Computed values

Compound & Symmetry & Case & Method & Remark & Work function φ [eV] \\
\hline
Ta-V-Mo compound TaVMo & P4/nmm & (100) surface, 7.8 Å thin film & r²SCAN & - & 3.88 \\
Pd-Ag compound Pd$_{4}$Ag$_{5}$ & I4/mmm & (001) surface, 4.0 Å thin film & LDA & doubtful: the k-mesh, or the interpolation on it, may be too coarse & 5.02 \\
Mg-La-Co compound MgLa$_{2}$Co$_{2}$ & P4/mbm & (101) surface, 8.7 Å thin film & PBEsol & - & 2.52 \\
Ba-Pd-Au compound BaPd$_{2}$Au & R-3m & (11-20) surface, 6.9 Å thin film & SCAN+rVV10 & - & 3.63 \\
Mg-Ru compound Mg$_{3}$Ru & I4/mmm & (100) surface, 10.2 Å thin film & HISS & doubtful: the cell's symmetry or starting geometry may have kept it from a lower structure & 3.62 \\
Sr3BiS4 & I4/mmm & (100) surface, 6.0 Å film & r2SCAN+SOC & doubtful & 2.48 \\
Ta-Mo compound Ta$_{8}$Mo & I4/mmm & (101) surface, 12.3 Å thin film & r²SCAN & - & 3.82 \\
TaNbC2 & P4/nmm & (100) surface, 7.9 Å film & r²SCAN & - & 3.85 \\
CaScSe2 & - & (100) film, about 8 Å thick ({110} on the underlying cubic axes) & r²SCAN & - & 2.70 \\
Mo$_{2}$As$_{3}$ (molybdenum arsenide) & P2$_{1}$/m & (001) surface, 8.6 Å thin film & r2SCAN+rVV10 & - & 4.94 \\
MgZr4Zn & P4/mmm & (110) surface, 8.9 Å film & PBEsol & - & 3.83 \\
W-Mo compound W$_{5}$Mo$_{3}$ & R32 & (10-10) surface, 8.2 Å thin film & HSE06 & - & 4.46 \\